[DFT (PBEsol)] Sr4S3O [C2/m]: lowest optical phonon at the zone centre (negative if imaginary) = 20.38 cm⁻¹, mean electronic relative permittivity = 4.846, long-wavelength refractive index (mean over directions) = 2.201
[vdW-DF-cx] CuPdHfSi2 [I-4m2]: lowest optical phonon at the zone centre (negative if imaginary) = 115.8 cm⁻¹
[r2SCAN+rVV10] MoZrS2Te2 [P3m1]: lowest optical phonon at the zone centre (negative if imaginary) = 23.03 cm⁻¹
[DFT (PBEsol)] GaLaLi2O4 [I-42m]: lowest optical phonon at the zone centre (negative if imaginary) = 161.7 cm⁻¹, mean electronic relative permittivity = 4.111, long-wavelength refractive index (mean over directions) = 2.027, birefringence (extraordinary less ordinary index) = 0.017
[DFT (PBEsol)] zinc-blende CdS [F-43m], +2% biaxial strain in the (111) plane: lowest optical phonon at the zone centre (negative if imaginary) = 223.7 cm⁻¹, mean lattice thermal conductivity at 300 K = 16.63 W/(m K), lattice thermal conductivity across the c axis at 300 K = 17.13 W/(m K), lattice thermal conductivity along the c axis at 300 K = 15.62 W/(m K), mean lattice thermal conductivity at 300 K with a single isotope of each element = 17.47 W/(m K) [expt.: unstrained CdS (P63mc): thermal conductivity = 15.9 W/(m K) (287 K); unstrained CdS (greenockite, P63mc): thermal conductivity = 14 W/(m K) (in the basal plane); unstrained CdS (wurtzite, P63mc): thermal conductivity = 0.2 W/(cm K), or 20 W/(m K) (along c)]
[vdW-DF-cx] ZnIr2Mo [P4/mmm]: lowest optical phonon at the zone centre (negative if imaginary) = 115.8 cm⁻¹
[r2SCAN+D3(BJ)] Cu2SnBr6 [R-3], at 4 GPa: lowest optical phonon at the zone centre (negative if imaginary) = 33.85 cm⁻¹
[HSE06 hybrid DFT] InPd7 [I4/mmm], +3% strain applied along the [100] axis: lowest optical phonon at the zone centre (negative if imaginary) = 89.49 cm⁻¹
[PET-OMAD-S (machine-learned potential)] In2BBi3 [Cm]: lowest optical phonon at the zone centre (negative if imaginary) = 27.89 cm⁻¹
[r2SCAN+D3(BJ)] In2TeSe [Cm], +3% uniaxial strain along [010]: lowest optical phonon at the zone centre (negative if imaginary) = 57.41 cm⁻¹
[MACE-MPA-0 (machine-learned potential)] Ga4InP2As3 [I-4m2]: lowest optical phonon at the zone centre (negative if imaginary) = 58.77 cm⁻¹
[rVV10] PtSnZrS6 [P3m1]: lowest optical phonon at the zone centre (negative if imaginary) = 25.85 cm⁻¹